Simulation summary

Within BEEF-vdW, Pt₇Mn₃ in C2/m, #12 (ferromagnetically ordered) (remark: doubtful: it includes the strain energy of another functional's geometry) is found to have a heat of formation of -0.3 eV/atom. Ir₂FeCr in P2/m, #10 was studied in optB88-vdW (remark: doubtful: it includes the strain energy of another functional's geometry), where its heat of formation equals -0.2 eV/atom. Within GAM, La2TiZnSb2O2 in P-4m2 is found to have a heat of formation of -1.4 eV/atom. C₁₃H₁₀N₄O₅ in C2, #5 was studied in LDA (remark: doubtful: it includes the strain energy of another functional's geometry), where its heat of formation equals -0.2 eV/atom. CsGeBiI₆ in P312, #149 was studied in PET-OMAD-S (machine-learned potential), where its heat of formation equals -0.8 eV/atom. AsSb2Te4 in R-3m was studied in rVV10, where its heat of formation equals 0.0 eV/atom. BaAgCuAs2 in P4/nmm was studied in HSE, where its heat of formation equals -0.6 eV/atom. Within MACE-MPA-0 (machine-learned potential), NbTaLu₂O₈ in P-1, #2 is found to have a heat of formation of -3.4 eV/atom.